Q: What does PET-MAD-S 1.6+D3(BJ) (machine-learned potential) give for orthorhombic aluminum thiophosphate (AlPS4) in No. 23?
A: The ΔE relative to P-42c is 8.08 meV/atom.